We ran r2SCAN meta-GGA on Ni3La2Si (P6_3/mmc) and found that its mean Bader basin volume (La) is 19.9 Å³, its mean Bader basin volume (Ni) is 15.3 Å³ and its mean Bader basin volume (Si) is 16.8 Å³.
When tricobalt boride (I-4) is calculated with r2SCAN meta-GGA, the mean Bader basin volume (Co) is 9.7 Å³ and the mean Bader basin volume (B) is 7.7 Å³.
When HfNb (P21/m) is calculated with r2SCAN meta-GGA, the mean Bader basin volume (Hf) is 18.8 Å³ and the mean Bader basin volume (Nb) is 21.3 Å³.
When V4Cr2Se9 (C2/c) is calculated with r2SCAN meta-GGA, the mean Bader basin volume (Cr) is 10.8 Å³, the mean Bader basin volume (V) is 10.7 Å³ and the mean Bader basin volume (Se) is 26.3 Å³.
We ran r2SCAN+rVV10 on ZnY6Te3S2 (C2/m) and found that its mean Bader basin volume (Y) is 16.6 Å³, its mean Bader basin volume (Zn) is 33.2 Å³, its mean Bader basin volume (Te) is 39.0 Å³ and its mean Bader basin volume (S) is 28.7 Å³.
We ran r2SCAN meta-GGA on Ag2PtBa4 (C2/m) and found that its mean Bader basin volume (Ba) is 39.5 Å³, its mean Bader basin volume (Pt) is 44.2 Å³ and its mean Bader basin volume (Ag) is 39.0 Å³.
We ran r2SCAN+rVV10 on AlI4 (P-1) and found that its mean Bader basin volume (Al) is 7.0 Å³ and its mean Bader basin volume (I) is 51.4 Å³.
We ran r2SCAN meta-GGA on ScZr2Al (P4/mmm) and found that its mean Bader basin volume (Sc) is 13.1 Å³, its mean Bader basin volume (Zr) is 22.0 Å³ and its mean Bader basin volume (Al) is 26.9 Å³.
We ran r2SCAN meta-GGA on Ga2CuPtLa (P4/nmm) and found that its mean Bader basin volume (La) is 21.4 Å³, its mean Bader basin volume (Pt) is 22.1 Å³, its mean Bader basin volume (Cu) is 16.9 Å³ and its mean Bader basin volume (Ga) is 16.3 Å³.
When Au6CuSb (P4/mmm) is calculated with r2SCAN meta-GGA, the mean Bader basin volume (Cu) is 11.5 Å³, the mean Bader basin volume (Au) is 18.7 Å³ and the mean Bader basin volume (Sb) is 19.5 Å³.
We ran r2SCAN meta-GGA on Zn2MgCa6 (Immm) and found that its mean Bader basin volume (Ca) is 20.9 Å³, its mean Bader basin volume (Mg) is 67.1 Å³ and its mean Bader basin volume (Zn) is 51.8 Å³.
We ran r2SCAN meta-GGA on Al3La4Si (Pmm2) and found that its mean Bader basin volume (La) is 27.5 Å³, its mean Bader basin volume (Al) is 28.7 Å³ and its mean Bader basin volume (Si) is 34.3 Å³.
We ran r2SCAN+U on K2V(CO3)(PO4) (P21/m) and found that its mean Bader basin volume (K) is 19.0 Å³, its mean Bader basin volume (V) is 8.5 Å³, its mean Bader basin volume (C) is 3.4 Å³, its mean Bader basin volume (P) is 2.9 Å³ and its mean Bader basin volume (O) is 16.2 Å³.
When AlGa2Zn (P4/mmm) is calculated with r2SCAN meta-GGA, the mean Bader basin volume (Zn) is 15.5 Å³, the mean Bader basin volume (Ga) is 18.2 Å³ and the mean Bader basin volume (Al) is 13.3 Å³.
We ran r2SCAN meta-GGA on Ga5CuRh4 (P4/mmm) and found that its mean Bader basin volume (Rh) is 16.3 Å³, its mean Bader basin volume (Cu) is 12.4 Å³ and its mean Bader basin volume (Ga) is 11.4 Å³.
When TiPaAlO6 (P-31c) is calculated with r2SCAN meta-GGA, the mean Bader basin volume (Al) is 3.1 Å³, the mean Bader basin volume (Pa) is 15.6 Å³, the mean Bader basin volume (Ti) is 6.7 Å³ and the mean Bader basin volume (O) is 12.8 Å³.